## Be3SiB2 in I-42d, (102) surface
r²SCAN results
surface energy: 1.93 J/m²

## monoclinic OsAlCa₂O₆ in P2₁/c, no. 14, (001) face
r²SCAN results
remark: may be polar
surface energy: 1.57 J/m²

## trigonal UCr₂O₆ in P-31m, no. 162, (11-20) face
r²SCAN results
surface energy: 1.50 J/m²

## Bi2TeO6 in Cmce, (130) surface
r²SCAN results
surface energy: 1.01 J/m²

## Sc4MnRuIn2 in P4/mmm, (001) surface
r²SCAN results
surface energy: 1.30 J/m²

## hexagonal Re₃MoC₂ in P-6m2, no. 187, (10-11) face
r²SCAN results
surface energy: 3.63 J/m²

## TlZr2O2 in I4/mmm, (102) surface
r²SCAN results
remark: perhaps lowered by a distortion
surface energy: 1.17 J/m²

## orthorhombic NbRhSrKO₆ in Fddd, no. 70, (113) face
GGA-PBEsol results
surface energy: 1.10 J/m²

## TiH in Fm-3m, (311) surface
r²SCAN results
surface energy: 1.88 J/m²

## NbSi in Cmcm, (112) surface
r²SCAN results
surface energy: 1.78 J/m²

## rhombohedral Bi₁₂Rh₃Fe in R-3, no. 148, (02-21) face, non-spin-polarized
LDA results
surface energy: 0.78 J/m²

## tetragonal magnesium aluminium oxide in I-4, no. 82, (110) face
r²SCAN results
surface energy: 1.36 J/m²
measured: MgAl2O4 (spinel, Fd-3m): mean surface energy 1.8 J/m² (surface enthalpy, average over faces, derived indirectly, oxide melt solution calorimetry)